r2SCAN run on tetragonal La-Pt-Cu-Al compound La5Pt3Cu2Al15 (space group I4mm) finished: volume = 20.1 Å³/atom
r2SCAN run on rhombohedral LiUS2 (lithium uranium sulfide) (space group R-3m) finished: volume = 21.0 Å³/atom